First-principles data

DFT-LDA gives C4H6N2S2Sn [Pmmn] (at 3 GPa) a calculated smallest direct gap of 3.495 eV.
HISS predicts that C₄H₄N₈ [P2₁/c] (at 4 GPa) has a calculated smallest direct gap of 3.613 eV.
HSE03 predicts that MgZnSe₂ [P-6m2] has a calculated smallest direct gap of 0.831 eV.
AM05 gives magnesium aluminum oxide spinel [Fd-3m] (-0.75% uniaxial strain parallel to [111]) a calculated smallest direct gap of 5.358 eV.
WC gives Zr₃Pt₂NiSi₃ [P3m1] (same cell size and shape as Ti₃Pt₂NiSi₃) a calculated smallest direct gap of 1.231 eV.
mBJ predicts that CaSnTeO₆ [P312] (uniaxial ε_[1-100] = +3%, ε⊥ = 0) has a calculated smallest direct gap of 4.810 eV.
GW (G₀W₀@r2SCAN) predicts that Pb₄STe₃ [R-3m] (-1.5% (0001) biaxial strain) has a calculated smallest direct gap of 0.754 eV.
HSE06+D3 predicts that Bi₄As₂Se₃ [P-3m1] has a calculated smallest direct gap of 0.744 eV.
r2SCANh predicts that Nb₃TeI₇ [P3m1] has a calculated smallest direct gap of 1.185 eV.
HSE06 hybrid DFT predicts that In₂Al₄PSb₅ [Cm] (-2.4% (001) biaxial strain) has a calculated smallest direct gap of 1.061 eV, an energy relative to the unstrained cell of 13.11 meV/atom and a mean in-plane stress, positive in tension of -3.131 GPa.
HSE06+D3 predicts that C₆H₁₇AsN₂O₅ [P-1] has a calculated smallest direct gap of 5.579 eV.
HSE06 hybrid DFT predicts that AuAgCl₆ [P312] (+2.25% biaxial strain parallel to (0001), zero out-of-plane strain) has a calculated smallest direct gap of 1.466 eV, an energy relative to the unstrained cell of 2.585 meV/atom and a mean in-plane stress, positive in tension of 0.851 GPa.
GW (G₀W₀@PBEsol) gives ScInAl2N4 [P3m1] a calculated smallest direct gap of 2.791 eV.
HSE06 hybrid DFT predicts that Mg4Sn3GeAs8 [P1] (-1% uniaxial strain along [001]) has a calculated smallest direct gap of 1.435 eV, an energy relative to the unstrained cell of 0.222 meV/atom and a uniaxial stress, positive in tension of -0.703 GPa.
HSE06+D3 gives Sn₂PtS₃Se₃ [P3m1] (+0.5% uniaxial strain parallel to [1-100]) a calculated smallest direct gap of 1.951 eV, an energy relative to the unstrained cell of 0.220 meV/atom and a uniaxial stress, positive in tension of 0.626 GPa.
HSE06@PBE gives Sn5Ge3O8 [P4mm] (P4mm order with 50% unlike pairs) a calculated smallest direct gap of 1.986 eV.